Simulation summary

Crystal	System	Functional	Remark	Indium-115 quadrupolar coupling C_Q [MHz]
InGaZnO4 in the amorphous state	In atom (bonded to 5 O; to 6 O without the defect; 2.53 Å from the defect) at an O vacancy holding one H (charge -1; as H on metal; the missing O was bonded to 3 In and 1 Zn; nearest metals In at 1.7 Å, Zn at 1.7 Å, In at 2.1 Å, In at 2.5 Å and Ga at 3.6 Å)	LAK on r2SCAN geometries	such values missed their lab check, which had only other elements; a learned potential made the glass; it may ionize in a larger cell; metals trap two of the electrons, and in HSE06 such forms are almost never as stable as charge +1	144